Simulation summary

r2SCAN meta-GGA gives an O atom (bonded to 2 In, 1 Ga and 1 Zn; 3.28 Å from the defect) at an O vacancy holding one H (charge -1; as H on metal; the missing O was bonded to 2 In and 1 Ga; nearest metals In at 1.9 Å, In at 2.5 Å, Ga at 3.1 Å, Ga at 3.7 Å and Ga at 3.8 Å) in amorphous-phase InGaZnO4 (remark: not checked against measurements; a learned potential made the glass; it may ionize in a larger cell; metals trap two of the electrons, and in HSE06 such forms are almost never as stable as charge +1; without the cell's charged background, about 0.2 eV higher per unit of positive charge; with the core hole its sign may differ) an initial-state O 1s binding-energy shift (relative to its element's mean in the defect-free film) of 0.23 eV and an initial-state O 1s binding-energy shift (relative to the same atom without the defect) of -0.14 eV.